DFT results

| formula | space group | functional | average DOS within approximately ±0.4 eV of the Fermi level [states/eV per atom] |
|---|---|---|---|
| Mg₉In₄ | I4/m | HSE12 | 0.315 |